Formula  Method  Remark  Result
Ni3Sn4(001)/AlSb(100) stack  r2SCAN+rVV10 with HSE06 band edges  this method failed a lab check: a barrier's change between two metals on one substrate  electron barrier 1.15 eV; hole barrier 0.405 eV
Fm-3m VN(100) on Fm-3m TiN(100)  r2SCAN+rVV10  -  work of separation 3.63 J/m²; shortest distance across 2.05 Å; contact potential 0.856 eV
bilayer GaS  r2SCAN+rVV10  -  normal stiffness 47.2 GPa/nm; shear stiffness 12.9 GPa/nm; gap between the layers' outermost nuclei 3.22 Å
LaNbO4(110)/CaMg2As2(10-11) interface  r2SCAN+rVV10  -  work of separation 0.871 J/m²; shortest distance across 1.94 Å; interface dipole -0.989 eV